DFT results

formula; space group; theory; calculated electronic band gap [eV]
Co3TeO8; P1, #1; HSE; 1.22
Cs3PuS3; P-1, #2; HSE; 2.56
Sr2VS4; P21/m, #11; HSE; 1.88
KFeF4; Pnma; HSE; 4.93